Computed values

r2SCAN run on Si-doped BP (F-43m, 6.7×10²⁰ cm⁻³, 1.56% of P sites substituted), periodic charge-neutral doping, pristine r2SCAN lattice constants, SOC not included (remark: the same calculation in HSE06 missed its lab check) finished: computed E_g(doped) − E_g(undoped), taken between host-like band edges = -0.071 eV
LAK on r²SCAN geometries run on Sb-doped InAs (F-43m, 5.6×10²⁰ cm⁻³, 3.12% of As sites substituted), periodically repeated neutral impurity, at the pure host's r2SCAN+rVV10 lattice constants, SOC not included (remark: the same calculation in HSE06 missed its lab check) finished: computed E_g(doped) − E_g(undoped), taken between host-like band edges = 0.003 eV
TASK on r²SCAN geometries run on ZnO (P63mc) with I on 1.39% of the O sites (5.9×10²⁰ cm⁻³), periodic array of neutral dopants, at the undoped r2SCAN lattice, no spin-orbit coupling (remark: the same calculation in HSE06 missed its lab check) finished: computed E_g(doped) − E_g(undoped), taken between host-like band edges = -0.021 eV
LAK on r²SCAN geometries run on 4H-SiC (P63mc) with V on 1.56% of the Si sites (7.6×10²⁰ cm⁻³), periodic array of neutral dopants, site beside 4 C (quasi-cubic), at the undoped r2SCAN lattice, site symmetry m, no spin-orbit coupling (remark: not checked against measurements; another form is close in energy, and other methods may prefer it; other states lie between the host-like edges) finished: computed E_g(doped) − E_g(undoped), taken between host-like band edges = 0.009 eV
LAK on r²SCAN geometries run on Si-doped GaP (F-43m, 7.7×10²⁰ cm⁻³, 3.12% of Ga sites substituted), periodic charge-neutral doping, pristine r2SCAN lattice constants, SOC not included (remark: the same calculation in HSE06 missed its lab check) finished: computed E_g(doped) − E_g(undoped), taken between host-like band edges = -0.058 eV
LAK on r²SCAN geometries run on 4H-SiC (P63mc) at a substitutional S doping level of 7.6×10²⁰/cm³ (1.56% of Si lattice sites), neutral charge state, periodic dopant images, hexagonal site coordinated by 4 C, cell held at the pristine r2SCAN lattice, point symmetry m (Cs), SOC neglected (remark: not checked against measurements; another form is close in energy, and other methods may prefer it; other states lie between the host-like edges) finished: computed E_g(doped) − E_g(undoped), taken between host-like band edges = -0.041 eV
TASK on r²SCAN geometries run on Zn2SnO4 (P4122) with Ta at 3.1×10²¹ cm⁻³ on 25% of Sn sites, periodic charge-neutral doping, pristine r2SCAN lattice constants, SOC not included (remark: the same calculation in HSE06 missed its lab check; dopant states pin the Fermi level, so the carrier count is an estimate) finished: computed E_g(doped) − E_g(undoped), taken between host-like band edges = 0.242 eV
TASK on r²SCAN geometries run on ZnTe (F-43m) with Sb on 6.25% of the Te sites (1.1×10²¹ cm⁻³), periodic array of neutral dopants, at the undoped r2SCAN+rVV10 lattice, no spin-orbit coupling (remark: the same calculation in HSE06 missed its lab check) finished: computed E_g(doped) − E_g(undoped), taken between host-like band edges = -0.131 eV